Calculated properties

At the DFT-r2SCAN level, Cd 3d core electrons in ordered Mg0.125Cd0.875Te in F-43m (reference: cadmium, in space group 194) shows a binding energy from the valence band top of 404.58 eV, a binding energy shift of -0.62 eV, an initial state part of the shift of -1.45 eV and a screening part of the shift of 0.83 eV.
According to DFT-r2SCAN, Ba3MoO6 in C2/m has a strongest infrared line of 480 cm-1, a strongest infrared line's intensity of 1939 km/mol, a total infrared intensity of 12706 km/mol and a highest polar longitudinal frequency of 675 cm-1.
At the DFT-r2SCAN level, rhombohedral KIO3 in R3m shows a largest shear thickness coupling k2 of 36.1 %, a largest clamped film e31f of 0.40 C/m² and a largest harvesting figure of 1.1 GPa.
At the r²SCAN+U level, Nb2MnMg2O8 in C2/c (absolute temperature 600 K) shows a frequency below which heat is carried in 100 nm grains (50%) of 83 cm-1 and a frequency below which heat is carried in 100 nm grains (90%) of 399 cm-1.
According to r²SCAN + spin-orbit coupling, holes in Cu2CdSiTe2S2 in C2 (remark: The undoped crystal's own electrons and holes change the coefficient by 10 μV/K or more up to 10¹⁸ per cm³ at 900 K, and the second set's often at heavier doping and lower temperature too. Those values hang on the gap, and on giving electrons and holes the same relaxation time. r2SCAN usually makes a gap too narrow. HSE06 gives these bands a gap of 1.55 eV) has a Seebeck coefficient at 600 K (doping 1e+18 per cm³) of 599 μV/K, a Seebeck coefficient at 600 K (doping 1e+19 per cm³) of 405 μV/K, a Seebeck coefficient at 600 K (doping 1e+20 per cm³) of 240 μV/K and a Seebeck coefficient at 600 K (doping 1e+21 per cm³) of 127 μV/K.
At the DFT-r2SCAN level, IrP2O7 in P-1 shows a vibrational free energy (50 K) of 97 meV/atom, a vibrational free energy (100 K) of 96 meV/atom, a vibrational free energy (200 K) of 89 meV/atom, a vibrational free energy (298 K) of 77 meV/atom, a vibrational free energy (600 K) of 9 meV/atom and a vibrational free energy (1000 K) of -132 meV/atom.
At the DFT-r2SCAN level, CdBeO2 in I-42d (at 600 K) shows a lattice thermal conductivity (a) of 4.4 W/(m K), a lattice thermal conductivity (b) of 4.4 W/(m K) and a lattice thermal conductivity (c) of 4.1 W/(m K).
At the DFT-r2SCAN level, NbO(PO4) in P4/n (at 300 K) shows a frequency below which heat is carried (50%) of 92 cm-1 and a frequency below which heat is carried (90%) of 348 cm-1.